Within DFT-r2SCAN, LiY6Mg22 (R3m) is found to have a volume of 24.8 Å³/atom.